GGA-PBE gives a neutral Vac_La center in LaMnSi (P4/nmm) (supercell of 24 atoms) an average DOS within approximately ±0.4 eV of the Fermi level of 0.886 states/eV per atom, a spin polarization around the Fermi energy of -35.36 %, a M_tot per cell of 15.64 Bohr magnetons and a largest atomic spin magnetic moment of 2.044 Bohr magnetons.